Calculated properties

According to r²SCAN+rVV10, the reaction SiH3(NSi2H6) → SiH3* + NSi2H6* at a full inhibitor layer of butanethiol (bound by BuSH → C4H9S* + ½ H2; 5.6 per nm²) on pristine (100) surface of TiN (1.78 nm² supercell) (remark: not checked against measurements; from a constrained structure, not a true saddle; the inhibitors move aside, over an unknown barrier; the reference layer relaxed to a lower form) has a transition-state level, with the zero of energy at the separated reactants of 4.25 eV, an activation barrier from the adsorbed state of 4.57 eV and a ΔE‡ shift of the TS level by the inhibitor (inhibited − uninhibited, best site on each) of 6.11 eV.